Computed values

a-Ta2O5 slab with 4.7 surface OH per nm², reaction MoF6 → MoF5* + F* (with one of the surface's O pulled off it and onto the Mo in the product's settled form), 1.27 nm² cell, gas at 10 Pa by transition-state theory on optB88-vdW//r2SCAN+rVV10 (remark: r2SCAN+rVV10 missed its lab check on sticking probabilities; includes a surface proton's move; one patch of a glass that a learned potential made; the slab has a lower form; with estimated vibrations) -> log10 of the rate constant of the reaction from the adsorbed state in s⁻¹ (250 °C) 7.6
a-Al2O3 slab with 7.2 surface OH per nm², reaction O-[C3H9Si]* + MoCl5 → O-MoCl4* + [C3H9Si]Cl at a full inhibitor layer of (dimethylamino)trimethylsilane (bound by SiMe3(NMe2) + H* → SiC3H9* + C2H7N; 2.7 per nm²), 1.11 nm² cell, gas at 10 Pa by transition-state theory on optB88-vdW//r2SCAN+rVV10 (remark: not checked against measurements; one patch of a glass that a learned potential made; the slab has a lower form; with estimated vibrations) -> log10 of the rate constant of the reaction from the adsorbed state in s⁻¹ (400 °C) 0.1
amorphous Si3N4 with 4.3 NH2 and 4.3 NH per nm², reaction N-H* + MoCp2H2 → N-MoH(C5H5)2* + H2 (MoCp2H2 = bis(cyclopentadienyl)dihydridomolybdenum) at a full inhibitor layer of acetylacetone (enol) (bound by Hacac + NH2* → C5H7O2* + NH3; 3.4 per nm²), 1.16 nm² cell, gas at 10 Pa by transition-state theory on HSE06-D3(BJ)//r2SCAN+rVV10 (remark: not checked against measurements; from a constrained structure, not a true saddle; its edge-sharing tetrahedra may be unusually reactive; its electronic state is in doubt; one patch of a glass that a learned potential made; the slab has a lower form; with estimated vibrations) -> log10 of the rate constant of the reaction from the adsorbed state in s⁻¹ (250 °C) -52.1
bare Cu(111), reaction AlEt3 → AlEt2* + Et* (AlEt3 = triethylaluminium), 0.88 nm² cell, gas at 10 Pa by transition-state theory on rev-vdW-DF2//r2SCAN+rVV10 (remark: this method missed its lab check on sticking probabilities; crowded by its periodic images) -> log10 of the rate constant of the reaction from the adsorbed state in s⁻¹ (250 °C) 11.0
bare W(110) surface, reaction Mo(NtBu)2(NMe2)2 → Mo(NtBu)(NMe2)2* + NtBu* (Mo(NtBu)2(NMe2)2 = bis(tert-butylimido)bis(dimethylamido)molybdenum) at a full inhibitor layer of ethanol (bound by EtOH → C2H5O* + ½ H2; 6.7 per nm²), less one molecule per cell,, 1.48 nm² cell, gas at 10 Pa by transition-state theory on optB88-vdW//r2SCAN+rVV10 (remark: not checked against measurements; from a constrained structure, not a true saddle; its electronic state is in doubt; the reference layer relaxed to a lower form; with estimated vibrations) -> log10 of the rate constant of the reaction from the adsorbed state in s⁻¹ (250 °C) -48.0
a-HfO2 slab with 6.7 surface OH per nm², reaction O-H* + Ru(cymene)(chd) → O-Ru(chd)(cymene·H)* (Ru(cymene)(chd) = (1,3-cyclohexadiene)(p-cymene)ruthenium), 1.19 nm² cell, gas at 10 Pa by transition-state theory on optB88-vdW//r2SCAN+rVV10 (remark: r2SCAN+rVV10 missed its lab check on sticking probabilities; a lower path may exist; one patch of a glass that a learned potential made; with estimated vibrations) -> log10 of the rate constant of the reaction from the adsorbed state in s⁻¹ (250 °C) -1.9
a-SiO2 slab with 4.1 surface OH per nm², reaction O-H* + Mo(PhEt)2 → O-Mo(PhEt)(PhEt·H)* (Mo(PhEt)2 = bis(ethylbenzene)molybdenum) at a full inhibitor layer of bis(dimethylamino)dimethylsilane (bound by SiMe2(NMe2)2 + H* → SiC4H12N* + C2H7N; 2.1 per nm²), 1.45 nm² cell, gas at 10 Pa by transition-state theory on optB88-vdW//r2SCAN+rVV10 (remark: not checked against measurements; one patch of a glass that a learned potential made; the slab has a lower form; with estimated vibrations) -> log10 of the rate constant of the reaction from the adsorbed state in s⁻¹ (250 °C) -9.5
bare (100) face of TiN, reaction hexyne → C6H10* (in which its C bonds to the surface's N; hexyne = 3-hexyne), 1.16 nm² cell, gas at 10 Pa by transition-state theory on optB88-vdW//r2SCAN+rVV10 (remark: r2SCAN+rVV10 missed its lab check on sticking probabilities; with estimated vibrations) -> log10 of the rate constant of the reaction from the adsorbed state in s⁻¹ (250 °C) 4.1